Formula & Symmetry & Functional & Remark & Energy measured from that of the P$\bar{1}$ ordering with an unlike-pair fraction of 80% [meV/atom] \\
\hline
Co2 Fe1 Ni1 Pd1 & P1, no. 1 & MS1 & doubtful: it includes the strain energy of another functional's geometry & 21.47 \\